DFT results

Ag₃Pd (Pmmn), (100) slab, 7.0 Å film
functional: BLYP
workfunction: 4.22 eV

Pd₂ThGe₂ (I4/mmm), (100) slab, 8.5 Å film
functional: MS-PBEl
workfunction: 4.07 eV

Mo₄S₅Se₂Te, Va_Mo⁰ (next to 5 S and 1 Te) in a sheet, 36-atom cell
functional: PBEsol
remark: doubtful
workfunction: 4.97 eV

Al₂Ni₂Co, (001)-oriented film, about 7 Å thick (on the ordered crystal's own axes)
functional: TASK
workfunction: 4.13 eV

In₅TaTi₆ (Cmmm), (010) slab, 13.1 Å film
functional: r²SCAN
workfunction: 4.36 eV

silver tetrachloroaurate, Mg_Ag in a sheet, 1 in 6
functional: HSE06
workfunction: 5.88 eV

ZnPtBa (P6̄m2), (112̄0) slab, 8.8 Å film
functional: PBEsol
workfunction: 2.91 eV

Sr2PtSn6 (P-3m1), (0001) surface, 12.0 Å film
functional: PBEsol
workfunction: 4.38 eV

NbGeTe₄, Va_Te⁰ (next to 2 Nb and 3 Te) in a sheet, 36-atom cell
functional: HSE06
remark: doubtful: the cells may differ in a second way, such as a distortion that only some of them made, so their differences needn't come from the stated change
workfunction: 4.15 eV

PtRh₂ (Pnma), (100) slab, 8.1 Å film
functional: PBEsol
workfunction: 4.93 eV

Sn₄AgMg₅ (P4/mmm), (110) slab, 7.0 Å film
functional: PBEsol
workfunction: 4.05 eV

W5As4 (I4/m), (110) surface, 20.3 Å film
functional: r²SCAN+SOC
workfunction: 4.13 eV

GaMg₄Ba₅, (110)-oriented film, about 9 Å thick ({110} on the underlying cubic axes), with Sn for the outermost Ga
functional: HSE06
workfunction: 2.57 eV

Mg3IrGa3Ge2 (P-62m), (10-10) surface, 5.9 Å film
functional: PBEsol
workfunction: 4.24 eV

CuAuCaGe₂ (I4̄m2), (100) slab, 4.2 Å film
functional: LDA
workfunction: 3.70 eV

ZnCu₂Zr (Fm3̄m), (110) slab, 10.8 Å film
functional: HSE06
workfunction: 3.97 eV

Zn₂RuHf₃ (P4/mmm), (110) slab, 6.9 Å film
functional: N12
workfunction: 3.91 eV

Ti₂SiAsTe₂, Va_Te⁰ in a sheet, 24-atom cell
functional: HISS
remark: doubtful
workfunction: 4.76 eV

Al₅Ru₆Nb (Immm), (001) slab, 12.7 Å film
functional: r²SCAN+SOC
workfunction: 4.72 eV

Cu₂AgPt (P4/mmm), (110) slab, 3.9 Å film
functional: r²SCAN
remark: doubtful
workfunction: 5.03 eV

Ta (Im-3m), (311) surface, 5.4 Å film
functional: HSE12s
workfunction: 3.72 eV
lab value: Ta (Im-3m): work function 4.07 eV (thermionic emission)

Al₅V (P6₃22), (101̄0) slab, 4.2 Å film
functional: HSE06
workfunction: 4.07 eV

Al₅Ag₃ (P4/mmm), (110) slab, 6.1 Å film
functional: PBEsol
remark: doubtful
workfunction: 4.39 eV

Cr₂Te₂BrI, Pb_Cr (next to 2 Br and 4 Te) in a sheet, 1 in 12
functional: LDA
remark: doubtful
workfunction: 5.77 eV